DFT results

formula & symmetry & case & theory & remark & result \\
\hline
cubic Mo & Im$\bar{3}$m & substitutional-interstitial Mg-C pair (Mg on the Mo site), 108 atoms in the defect-free supercell & PBEsol on rescaled r2SCAN geometries & not checked against measurements; the interaction reaches far, so further shells and periodic images may matter & E$_{bind}$ for the most energetically favourable geometry found (positive if bound) 0.232 eV \\
Tl-substituted InP (F-43m, 1.56% Tl occupancy on the In site, 3.1×10²⁰ cm⁻³) & - & periodically arranged neutral dopants, cell fixed to the undoped r2SCAN+rVV10 one & r2SCAN & not checked against measurements & mean lattice strain Δa/a on cell relaxation 0.034 %; linear lattice strain per unit dopant concentration 1.11 Å³; computed lattice-strain contribution to the doping-induced band gap change -0.006 eV \\
uncovered, distorted (100) face of TaN in its cubic phase & - & C atom (bonded to 3 C) of intact adsorbed Ru(EtCp)2, θ = 0.65 nm⁻² & r2SCAN ΔSCF on r2SCAN+rVV10 geometries & not checked against measurements; the thin slab distorts; the surface is metastable, as it has a lower form; a lower magnetic state wasn't used; partly dissociated, with a bond stretched by over 18%; the slab is probably too thin, so it may be 0.4 eV off; a bond of the surface opens & core-level C 1s binding-energy shift (relative to C bonded to 3 C and Ru in gaseous Ru(EtCp)2, after adding the adsorbate-free surface's work function) -2.48 eV; initial-state part of the C 1s shift (relative to C bonded to 3 C and Ru in gaseous Ru(EtCp)2, after adding the adsorbate-free surface's work function) 0.20 eV; final-state (screening) part of the C 1s shift (relative to C bonded to 3 C and Ru in gaseous Ru(EtCp)2, after adding the adsorbate-free surface's work function) -2.68 eV \\
cubic ordered In$_{0.75}$Al$_{0.25}$As & P$\bar{4}$3m & substitutional Sr on the In site ($\mathrm{Sr_{In}}$), chemically ordered alloy & HSE06 & - & nearest-neighbour Sr–As distance, charge state +1 2.91 Å; strontium displacement from the lattice site in the +1 charge state 0.82 Å; nearest-neighbour Sr–As distance, charge state 0 2.89 Å; strontium displacement from the lattice site in the 0 charge state 0.51 Å \\